Simulation summary

crystal, symmetry, system, functional, remark, result
hexagonal ordered Hf0.75Ti0.25, "P6_3/mmc, No. 194", -, DFT (r2SCAN), -, formation energy 0.03 eV/atom
tetragonal InCdHgCuTe4, "I-4, No. 82", "temperature: 600, bands: hse06, carriers: holes, doping: 19", "AMSET without the carriers' screening of phonons (r2SCAN's bands fitted to HSE06's, with spin-orbit coupling)", -, p-type carrier mobility at 600 K computed with AMSET 39 cm²/Vs; hole drift mobility along the second-best axis at T = 600 K from AMSET 37 cm²/Vs; polar optical phonon (POP) fraction of intrinsic hole scattering at 600 K 94 %; inverse hole lifetime due to polar phonons in the impurity-free crystal at 600 K 83.7 per ps; hole mobility at p = 10¹⁹ cm⁻³ and 600 K (AMSET) 34 cm²/Vs; p-type conductivity at p = 10¹⁹ cm⁻³ and 600 K (AMSET) 55 S/cm
trigonal ZrLiTe2, "P-3m1, No. 164", (01-12) surface, r2SCAN+D4, -, γ_surf 0.46 J/m2
BeSiS3, P-42m, (201) surface, DFT (r2SCAN), perhaps lowered by a distortion, γ_surf 0.29 J/m2
tetragonal Ba2Li2GeSbS2, "P-4m2, No. 115", -, vdW-DF3-opt2, -, density 4.68 g/cm^3; E_compound − E_competing phases 92 meV atom⁻¹; electronic density of states at the Fermi level N(EF) 0.39 per eV per atom
orthorhombic Sn8Hg, "Pmm2, No. 25", (201) surface, r2SCAN+rVV10, may be polar, γ_surf 0.68 J/m2
orthorhombic RhNbGe, "Pnma, No. 62", -, Boltzmann equation in r2SCAN+rVV10, -, "relative coherence contribution to the lattice thermal conductivity at 300 K (BTE, r2SCAN) 1.60 %; mean relative phonon linewidth at 300 K (BTE, r2SCAN) 0.84 %"
ZrTi, Pmma, -, DFT (PBEsol), -, formation energy 0.04 eV/atom
hexagonal AlScDy3S7, "P6_3, No. 173", -, r2SCAN+rVV10, -, transport spin polarisation Pt (negative for minority spin) 0.00 %; root-mean-square Fermi speed ⟨v_F²⟩^(1/2) 1.80 10⁵ m/s; ħω_p (minimum over directions) 0.63 eV; ρλ product 64.4 10⁻¹⁶ Ω m²; (ρλ)_min (best transport axis) 30.1 10⁻¹⁶ Ω m²; product of bulk resistivity and mean free path along the least favourable axis 150.4 10⁻¹⁶ Ω m²
trigonal tungsten sulfoselenide (WSeS), "P-3m1, No. 164", temperature: 300, r2SCAN+rVV10, -, "highest directional κL at 300 K (r2SCAN+vdW) 107.7 W/m·K; average LTC at 300 K excluding isotope scattering, from r2SCAN Boltzmann transport calculations 89.12 W/m·K; four-phonon contribution to the total scattering rate of heat-carrying phonons at 300 K (BTE, r2SCAN) 4.0 %; κ-weighted median phonon MFP (r2SCAN, BTE, 300 K) 285.5 nm; κL along a at 300 K (BTE, r2SCAN) 107.68 W/m·K; lattice contribution to the thermal conductivity along b at 300 K (Boltzmann transport, r2SCAN meta-GGA) 107.68 W/m·K"
orthorhombic PdZr2Hf, "Cmcm, No. 63", -, DFT (r2SCAN), -, density 9.28 g/cm^3; E_compound − E_competing phases 40 meV atom⁻¹; energy of cohesion 5.80 eV/atom; electronic density of states at the Fermi level N(EF) 0.89 per eV per atom
monoclinic Cu4Tl3KO4, "Cm, No. 8", -, r2SCAN+U, -, volume per atom 19.0 Å^3/atom
SnGe2O6, P-31m, (11-22) surface, DFT (r2SCAN), -, γ_surf 1.54 J/m2
monoclinic CrLu2SbO7, "C2/c, No. 15", -, r2SCAN+U, the magnetic order is undecided, maximum magnetic moment on an individual atom 2.45 μB; spontaneous magnetization 0.27 T; energetic preference for ferromagnetism over the lowest-lying alternative ordering 0.0 meV per magnetic atom
Ba3CaRu2O9, P63/mmc, -, hybrid DFT (HSE06), -, "theoretical smallest direct band-gap energy Eg,dir 2.74 eV"
trigonal AlSi6As, "P3m1, No. 156", -, r2SCAN's bands fitted to HSE06's (with spin-orbit coupling), -, "band gap (+) or band overlap (−) of the band structure used, in HSE06 with SOC 0.13 eV"
monoclinic Nb4Li2O11, "Cc, No. 9", -, hybrid DFT (HSE06), -, theoretical band gap 4.49 eV
Ba5Ta4O15, P-3m1, -, DFT (r2SCAN), -, formation energy -3.31 eV/atom
rhombohedral Sn4Lu, "R-3m, No. 166", -, DFT (r2SCAN), -, volume per atom 31.8 Å^3/atom
tetragonal MgSb2, "I4_122, No. 98", "temperature: 900, bands: hse06, carriers: electrons, doping: 19", strained cells' stresses (r2SCAN+rVV10), -, AMSET input longitudinal modulus 53 GPa
NaMn2Ge2, I4/mmm, -, revTPSS, -, theoretical band gap 0.00 eV
tetragonal MoRhCrO6, "P4_2nm, No. 102", -, r2SCAN+U, -, modulus of rigidity (G) 93 GPa; tensile modulus 246 GPa
NiH2, Fm-3m, -, DFT (r2SCAN), -, theoretical band gap 0.00 eV
orthorhombic KTe2, "Pmma, No. 51", -, r2SCAN+rVV10, -, density 4.30 g/cm^3; E_compound − E_competing phases 36 meV atom⁻¹; energy of cohesion 2.64 eV/atom; electronic density of states at the Fermi level N(EF) 0.02 per eV per atom
monoclinic Al2NiMn2B2, "P2/m, No. 10", -, DFT (r2SCAN), -, bulk modulus B0 150 GPa
orthorhombic BeMgS2, "Pna2_1, No. 33", -, DFT (r2SCAN), -, "theoretical smallest direct band-gap energy Eg,dir 4.80 eV"
orthorhombic molybdenum tetrafluoride (MoF4), "Fdd2, No. 43", temperature: 300, r2SCAN+U, -, "4-phonon to total scattering rate ratio τ_4ph⁻¹/τ_tot⁻¹ for heat-carrying modes (phonon BTE, r2SCAN+U, 300 K) 23.4 %; thermal-conductivity-weighted median phonon mean free path Λ50 at 300 K (Boltzmann transport, r2SCAN with Hubbard U) 13.3 nm"
tetragonal Ni3As, "I4/mmm, No. 139", -, DFT (PBEsol), -, net magnetization 0.00 Bohr magnetons per atom
monoclinic Pd6FeMn3, "Cm, No. 8", -, DFT (r2SCAN), -, modulus of rigidity (G) 63 GPa; tensile modulus 166 GPa
rhombohedral MoCrF6, "R-3, No. 148", temperature: 300, Boltzmann equation in the hybrid HSE06, -, "mean relative phonon linewidth at 300 K (BTE, HSE06) 2.07 %; coherence fraction κC/κL at 300 K (HSE06, BTE) 4.31 %"
orthorhombic Sn4O2IBrF2, "Pmna, No. 53", -, MS2, -, density 5.87 g/cm^3
NdNiGe3, Cmmm, "(101) surface, no spin", DFT (r2SCAN), -, γ_surf 1.23 J/m2